Simulation summary

A sheet of BiSbSeTe2 was studied in r2SCAN, where its ionization energy equals 5.36 eV.
an ordered Ga0.2Al0.8As(010) slab [Cm, No. 8] (8.0 Å slab) was studied in r2SCAN, where its ionization energy equals 5.58 eV.
Within SCAN, a rock-salt CsI(110) slab (8.1 Å slab) is found to have an ionization energy of 5.22 eV. Measurements on CsI (Pm-3m) find an ionisation energy of 6.4 eV (photoemission threshold).
The (100) surface of stishovite (SiO2) [P42/mnm] (18.9 Å film) was studied in revPBE, where its ionization energy equals 8.20 eV. Experimentally, SiO2 (amorphous) has an ionisation energy of 9.4 eV.